Computed values

| compound | system | method | remark | result |
|---|---|---|---|---|
| O solute at the fcc Rh Σ5 (001) twist grain boundary | most stable interstitial site, one solute atom per 0.72 nm² | r²SCAN | this method missed its lab check | segregation energy from an interstitial site in bulk Rh (negative if bound) -1.04 eV |
| O-vacancy defect in a-InGaZnO$_{4}$ cooled at 3 K ps⁻¹ | 168-atom sample no. 8, Fermi level at the conduction band minimum, against ½O2 | HSE06 (relaxed in HSE06) | a learned potential made the glass; not checked against measurements | formation energy at the most stable site (charge 0) 2.59 eV |
| CH$_{3}$NHC* → CH$_{3}$NC* + H* on Co(0001) | - | rev-vdW-DF2 | not checked against measurements | reaction energy (each species adsorbed separately) 0.12 eV |
| amorphous SiO2 with 4.1 OH per nm² | C atom (in a molecule with no bond to the surface; bonded to 2 O and C) of intact adsorbed CF3COOH, coverage 0.69 per nm² | r²SCAN ΔSCF on r²SCAN+rVV10 geometries | its lab check passed, but had no case like this; one small patch, and a learned potential made the glass; the surface is metastable, as it has a lower form | core-level C 1s binding energy (from the vacuum level of the adsorbate-free surface, calibrated to one measured line) 295.72 eV |
| a-Ta$_{2}$O$_{5}$ with a surface OH coverage of 4.7 per nm² | reaction [C4H9S]* + MoO2Cl2 → Cl* + [C4H9S]MoO2Cl at a full inhibitor layer of butanethiol (bound by BuSH + OH* → C4H9S* + H2O; 3.1 per nm²), less one molecule per cell,, 1.27 nm² cell, gas at 10 Pa | transition-state theory on HSE06-D3(BJ)//r²SCAN+rVV10 | not checked against measurements; one patch of a glass that a learned potential made; the slab has a lower form; with estimated vibrations | log10 of the net rate per site in s⁻¹, ignoring competing reactions (250 °C) 4.2; log10 of the net rate per site in s⁻¹, ignoring competing reactions (400 °C) 3.9; log10 of the net rate per site in s⁻¹, ignoring competing reactions (550 °C) 3.3 |
| the gas-phase dissociative ionization e⁻ + Cu(acac)(NCMe) → Cu(acac) + MeCN⁺ + 2 e⁻ | NCMe: acetonitrile, acac: acetylacetonato | ωB97M-V//ωB97X-D3(BJ) | not checked against measurements | thermochemical threshold energy at 0 K 12.96 eV |
| anatase TiO2 with 2 Gd for Ti and 1 O vacancy in 12 formula units | lowest arrangement found, stress-free, space group P1 | PBEsol | not checked against measurements; the anatase cell is partly reconstructed | lowest zone-center optical phonon (35-atom cell, no LO-TO splitting) 72 cm-1; highest zone-center optical phonon (35-atom cell, no LO-TO splitting) 870 cm-1 |
| amorphous phase of In-Ga-Zn-O with 1:1:2 cation stoichiometry | Zn atom (bonded to 4 O at 1.94 to 2.09 Å), defect-free, quenched sample 6 | r²SCAN with semicore states | such values missed their lab check; a learned potential made the glass; the sign means little, as η is near 1 | quadrupole coupling C_Q of ⁶⁷Zn 9.4 MHz |
| amorphous Ga-Zn oxide (Ga:Zn = 1:5) | O atom (neighbours Ga at 1.85 Å (which has 4 O), Zn at 1.90 Å (4 O), Zn at 1.92 Å (3 O); 2.45 Å from the defect) at interstitial H (charge 0; as H on metal; nearest metals Zn at 1.6 Å, Zn at 1.7 Å, Zn at 2.6 Å, Zn at 2.7 Å and Ga at 3.3 Å) | HSE06 on r²SCAN geometries | a learned potential made the glass; the structure isn't a minimum in HSE06; this form is never the stable one in HSE06 | net s spin on the atom (in its PAW sphere) 0.002 electrons; net p spin on the atom (in its PAW sphere) 0.099 electrons |
| a Si dangling bond (backed by three N) near the interface of Si3N4 on the polar faces of Al0.25Ga0.75N | 5.1 Å into the amorphous Si3N4 from interface 2, the N face, (000-1), of Al0.25Ga0.75N against Si3N4, total charge 0, reaction: Si-H + H′2 → Si-H′ + HH′ | r²SCAN+rVV10 + transition-state theory with a kT/h prefactor | one path at one site in one model; not checked against measurements | log10 of the zero-point-corrected forward rate per second (at 125 °C) -15.7; log10 of the zero-point-corrected forward rate per second (at 400 °C) -3.8 |
| F2 adsorbed on amorphous Al2O3 with 7.2 F per nm² | coverage 0.90 per nm², intact | rev-vdW-DF2//r²SCAN+rVV10 | not checked against measurements; one small patch, and a learned potential made the glass; the surface is metastable, as it has a lower form; at best metastable, as a reacted form is lower in r2SCAN+rVV10 | adsorption energy (negative if bound) -0.32 eV |
| N$_{2}$O on unpassivated CoSi$_{2}$(111), Si-Co-Si trilayer-terminated | coverage 0.91 per nm², reacted: split into N2 (on Co) and O (on Si), 1 N-O bond opened | r²SCAN+rVV10 | not checked against measurements; other products may be lower | reactive adsorption energy from the gas (negative if exothermic) -3.44 eV |
| monoclinic (P21/c) Hf$_{0.5}$Zr$_{0.5}$O$_{2}$ with Ga on 6.25% of cation sites and F on 3.12% of anion sites | stress-free, one quasi-random Hf15Zr15Ga2O62F2 cell | r²SCAN+rVV10 | - | mean Born effective charge of Ga 3.55 e; mean Born effective charge of Hf 5.14 e; mean Born effective charge of Zr 5.23 e; mean Born effective charge of O -2.57 e; mean Born effective charge of F -1.52 e |
| Al(CH$_{3}$)$_{3}$Br* → Al(CH$_{3}$)$_{2}$Br* + CH$_{3}$* on Mo(110) | - | harmonic transition-state theory on r²SCAN+rVV10//rev-vdW-DF2 | the same calculation in rev-vdW-DF2 missed its lab check on barriers; an adsorbate has partly split; a pose with a barely broken bond is lower; the path may rise further; only an estimate, as no saddle converged; a reactant or product has no intact minimum; further bonds break past the saddle | log10 of the forward rate constant in s⁻¹ (200 °C) 10.7; log10 of the forward rate constant in s⁻¹ (300 °C) 10.9; log10 of the forward rate constant in s⁻¹ (400 °C) 11.0 |
| ZnEt2 adsorbed on bare GaAs(110) | coverage 0.74 per nm², intact | r²SCAN+rVV10 | at best metastable, as a reacted form is lower in r2SCAN+rVV10 | shortest bond from adsorbate Zn to surface As 2.95 Å; largest change in Zn-C bond length on adsorption 0.064 Å; largest change in C-H bond length on adsorption 0.013 Å |
| gas-phase abstraction Ni(acac)2 + CH3 → Ni(CH3C(O)CHC(CH2)O)(acac) + CH4 | acac: acetylacetonate | ωB97X-D3(BJ) | a ground state's spin is unsure | Hirshfeld charge on the Ni in the first product 0.42 e |